Calculated properties

Pd5Te [C2/m, no. 12] by r²SCAN+rVV10, from the Fermi surface → average unscreened plasma frequency 3.50 eV
Pd4ZnAl3 [R3, no. 146] by r²SCAN, from the Fermi surface → average unscreened plasma frequency 5.57 eV
Th5AsS4 [Immm, no. 71] by r²SCAN, from the Fermi surface → average unscreened plasma frequency 5.01 eV
Nb2AuAl3 [P4/mmm] by r²SCAN, from the Fermi surface → average unscreened plasma frequency 4.38 eV
Hf3Te [Pm-3m] by r²SCAN, from the Fermi surface → average unscreened plasma frequency 4.66 eV
Ti2As3Se [P4mm] by r²SCAN, from the Fermi surface → average unscreened plasma frequency 3.87 eV
Ba4As3 [I-43d, no. 220] by r²SCAN+rVV10, from the Fermi surface → average unscreened plasma frequency 1.41 eV
Ti3TaC4 [Pm-3m, no. 221] by r²SCAN, from the Fermi surface → average unscreened plasma frequency 5.21 eV
HfAs2 [Pnma] by r²SCAN+rVV10, from the Fermi surface → average unscreened plasma frequency 1.60 eV
Rh2Se3 [Pbcn, no. 60] by r²SCAN+rVV10, from the Fermi surface → average unscreened plasma frequency 0.62 eV
TaMoN [P4/nmm, no. 129] by r²SCAN, from the Fermi surface → average unscreened plasma frequency 5.54 eV
InGeTe2 [R-3m, no. 166] by r²SCAN+rVV10, from the Fermi surface → average unscreened plasma frequency 5.09 eV